Simulation summary

wurtzite AlN:In with 16.7% cation substitution and In columns running along the c axis, single-domain configuration, supercell of Al$_{40}$In$_{8}$N$_{48}$, σ$_{ij}$ = 0 for all components | DFT-r2SCAN (remark: not checked against measurements) | piezoelectric stress coefficient e$_{33}$ 1.39 C m⁻² | piezoelectric stress coefficient e$_{31}$ -0.58 C m⁻² | piezoelectric stress coefficient e$_{15}$ -0.33 C m⁻² | piezoelectric modulus e$_{31}$,f of a laterally clamped film -0.98 C m⁻²
polar orthorhombic (Pca21) HfO$_{2}$ with Gd on 6.25% of the cation sites and compensating vacancies on 1.56% of the O sites, film orientation (111), biaxial strain -1%, alloy model: one Hf$_{30}$Gd$_{2}$O$_{63}$ SQS, domain state: single, tensor axes: 1 = long axis, 3 = P direction from the fluorite reference | DFT (LDA) (remark: not checked against measurements) | piezoelectric stress coefficient e$_{33}$ -1.59 C m⁻² | piezoelectric stress coefficient e$_{31}$ -0.91 C m⁻² | piezoelectric stress coefficient e$_{32}$ -1.37 C m⁻² | piezoelectric stress coefficient e$_{15}$ -0.08 C m⁻² | piezoelectric stress coefficient e$_{24}$ 0.72 C m⁻²
wurtzite GaN containing 16.7 at.% ytterbium relative to total cations, no applied stress, one SQS realization with cell contents Ga$_{40}$Yb$_{8}$N$_{48}$, uniformly poled (one domain) | DFT (LDA) (remark: not checked against measurements) | piezoelectric stress coefficient e$_{33}$ 1.34 C m⁻² | piezoelectric stress coefficient e$_{31}$ -0.55 C m⁻² | piezoelectric stress coefficient e$_{15}$ -0.32 C m⁻² | piezoelectric modulus e$_{31}$,f of a laterally clamped film -1.10 C m⁻²
wurtzite AlN with Si on 2.08% of the cation sites and C on 2.08% of the anion sites, stress-free, one quasi-random Al47SiCN47 cell, single domain | r2SCAN+rVV10 (remark: not checked against measurements) | piezoelectric stress coefficient e$_{33}$ 1.51 C m⁻² | piezoelectric stress coefficient e$_{31}$ -0.60 C m⁻² | piezoelectric stress coefficient e$_{15}$ -0.31 C m⁻² | piezoelectric modulus e$_{31}$,f of a laterally clamped film -1.01 C m⁻²
Pca2₁ Hf$_{0.5}$Zr$_{0.5}$O$_{2}$, film orientation (001), biaxial strain +1%, alloy model: one Hf$_{16}$Zr$_{16}$O$_{64}$ SQS, domain state: single, tensor axes: 1 = long axis, 3 = P direction from the fluorite reference | DFT-r2SCAN (remark: not checked against measurements) | piezoelectric stress coefficient e$_{33}$ -1.72 C m⁻² | piezoelectric stress coefficient e$_{31}$ -2.53 C m⁻² | piezoelectric stress coefficient e$_{32}$ -1.80 C m⁻² | piezoelectric stress coefficient e$_{15}$ -0.45 C m⁻² | piezoelectric stress coefficient e$_{24}$ 0.60 C m⁻²
wurtzite GaN with La on 33.3% of the cation sites, (0001) film at -2% biaxial strain, one quasi-random Ga32La16N48 cell, single domain | DFT (LDA) (remark: not checked against measurements; functionals disagree widely) | piezoelectric stress coefficient e$_{33}$ 0.34 C m⁻²
polar orthorhombic (Pca21) Hf0.5Zr0.5O2 with Ga on 12.5% of the cation sites and compensating vacancies on 3.12% of the O sites, stress-free, one quasi-random Hf14Zr14Ga4O62 cell, single domain, axis 1 the long one and 3 along the polarization as counted from fluorite | DFT-PBEsol (remark: not checked against measurements) | piezoelectric stress coefficient e$_{33}$ -1.40 C m⁻² | piezoelectric stress coefficient e$_{31}$ -1.43 C m⁻² | piezoelectric stress coefficient e$_{32}$ -1.62 C m⁻² | piezoelectric stress coefficient e$_{15}$ -0.12 C m⁻² | piezoelectric stress coefficient e$_{24}$ 0.63 C m⁻²
wurtzite GaN co-doped with Ca (8.33% of cation sites) and Si (8.33% of cation sites), no applied stress, one SQS realization with cell contents Ga$_{40}$Ca$_{4}$Si$_{4}$N$_{48}$, uniformly poled (one domain) | DFT-PBEsol (remark: not checked against measurements) | piezoelectric stress coefficient e$_{33}$ 0.77 C m⁻² | piezoelectric stress coefficient e$_{31}$ -0.39 C m⁻² | piezoelectric stress coefficient e$_{15}$ -0.33 C m⁻² | piezoelectric modulus e$_{31}$,f of a laterally clamped film -0.63 C m⁻²
wurtzite Al$_{0.75}$Sc$_{0.25}$N containing 16.7 at.% lanthanum relative to total cations, (0001) film, +3% epitaxial strain, one Al$_{28}$Sc$_{12}$La$_{8}$N$_{48}$ SQS supercell, single-domain state | DFT-r2SCAN (remark: not checked against measurements) | piezoelectric stress coefficient e$_{33}$ 2.49 C m⁻² | piezoelectric stress coefficient e$_{31}$ -0.55 C m⁻² | piezoelectric stress coefficient e$_{15}$ -0.32 C m⁻² | piezoelectric modulus e$_{31}$,f of a laterally clamped film -2.09 C m⁻²
wurtzite AlN with Mg on 25% of the cation sites and Ta on 12.5% of the cation sites, (0001) film at -3% biaxial strain, one quasi-random Al30Mg12Ta6N48 cell, single domain | r2SCAN+rVV10 (remark: not checked against measurements) | piezoelectric stress coefficient e$_{33}$ 1.26 C m⁻² | piezoelectric stress coefficient e$_{31}$ -0.70 C m⁻² | piezoelectric stress coefficient e$_{15}$ -0.52 C m⁻² | piezoelectric modulus e$_{31}$,f of a laterally clamped film -1.16 C m⁻²
cation-codoped polar orthorhombic HfO$_{2}$ containing La (6.25% of cation sites) and Nb (6.25% of cation sites), film orientation (001), biaxial strain -2%, alloy model: one Hf$_{28}$La$_{2}$Nb$_{2}$O$_{64}$ SQS, domain state: single, tensor axes: 1 = long axis, 3 = P direction from the fluorite reference | DFT-r2SCAN (remark: not checked against measurements) | piezoelectric stress coefficient e$_{33}$ -0.79 C m⁻² | piezoelectric stress coefficient e$_{31}$ -1.24 C m⁻² | piezoelectric stress coefficient e$_{32}$ -1.38 C m⁻² | piezoelectric stress coefficient e$_{15}$ -0.08 C m⁻² | piezoelectric stress coefficient e$_{24}$ 0.87 C m⁻²
wurtzite GaN with Zn on 16.7% of the cation sites and Zr on 16.7% of the cation sites, (0001) film at 0% biaxial strain, one quasi-random Ga32Zn8Zr8N48 cell, single domain | DFT-PBEsol (remark: not checked against measurements) | piezoelectric stress coefficient e$_{33}$ 1.82 C m⁻² | piezoelectric stress coefficient e$_{31}$ -0.53 C m⁻² | piezoelectric stress coefficient e$_{15}$ -0.28 C m⁻² | piezoelectric modulus e$_{31}$,f of a laterally clamped film -1.33 C m⁻²
wurtzite-type Zn$_{0.67}$Mg$_{0.33}$O containing Hf at 2.08% of cation sites and charge-balancing cation vacancies at 2.08% of cation sites, no applied stress, one SQS realization with cell contents Zn$_{30}$Mg$_{16}$HfO$_{48}$, uniformly poled (one domain) | DFT-HSE06 (remark: not checked against measurements) | piezoelectric stress coefficient e$_{33}$ 1.60 C m⁻² | piezoelectric stress coefficient e$_{31}$ -0.51 C m⁻² | piezoelectric stress coefficient e$_{15}$ -0.37 C m⁻² | piezoelectric modulus e$_{31}$,f of a laterally clamped film -1.50 C m⁻²
polar orthorhombic ZrO$_{2}$ doped with 6.25% Sc (cation-site basis) with both compensating (1.56%) and uncompensated (3.12%) vacancies on the O sites, at zero stress, single quasirandom Zr$_{30}$Sc$_{2}$O$_{61}$ supercell without domain walls, tensor axes: 1 long axis, 3 along P (P = 0 in fluorite) | DFT (LDA) (remark: not checked against measurements) | piezoelectric stress coefficient e$_{33}$ -2.14 C m⁻² | piezoelectric stress coefficient e$_{31}$ -0.83 C m⁻² | piezoelectric stress coefficient e$_{32}$ -1.57 C m⁻² | piezoelectric stress coefficient e$_{15}$ -0.09 C m⁻² | piezoelectric stress coefficient e$_{24}$ 0.76 C m⁻²
wurtzite GaN co-doped with Sr (8.33% of cation sites) and Ti (8.33% of cation sites), no applied stress, one SQS realization with cell contents Ga$_{40}$Sr$_{4}$Ti$_{4}$N$_{48}$, uniformly poled (one domain) | DFT-r2SCAN (remark: not checked against measurements) | piezoelectric stress coefficient e$_{33}$ 0.78 C m⁻² | piezoelectric stress coefficient e$_{31}$ -0.30 C m⁻² | piezoelectric stress coefficient e$_{15}$ -0.29 C m⁻² | piezoelectric modulus e$_{31}$,f of a laterally clamped film -0.56 C m⁻²
Y,F-codoped polar orthorhombic ZrO$_{2}$ (Pca2₁) with Y on 12.5% of cation sites and F on 6.25% of anion sites, at zero stress, single quasirandom Zr$_{28}$Y$_{4}$O$_{60}$F$_{4}$ supercell without domain walls, tensor axes: 1 long axis, 3 along P (P = 0 in fluorite) | DFT-HSE06 (remark: not checked against measurements) | piezoelectric stress coefficient e$_{33}$ -1.12 C m⁻² | piezoelectric stress coefficient e$_{31}$ -1.63 C m⁻² | piezoelectric stress coefficient e$_{32}$ -1.42 C m⁻² | piezoelectric stress coefficient e$_{15}$ -0.26 C m⁻² | piezoelectric stress coefficient e$_{24}$ 0.57 C m⁻²